Crystal & Case & Method & Remark & Integrated IR absorption intensity per cell, summed over both in-plane polarisations [km/mol] \\
\hline
amorphous SiO2 slab bearing 4.1 OH per square nanometer of surface & band of the O-H stretch of OH bonded to Si (2 modes per cell) at the reacting site before the step O-H* + Si(nPr)(OMe)3 → O-Si(OMe)3* + C3H8, 1.5 nm² cell & PBEsol & not checked against measurements; one small patch, and a learned potential made the glass; rough, from few k-points & 160 \\